Computed values

With revPBE, we obtain for hcp Ho (remark: 4f moments left out) a spin moment of Ho of 0.00 μB. Experimentally, it has an ordered moment of 9.7 μB (for Ho, approximate, conical structure, neutron diffraction).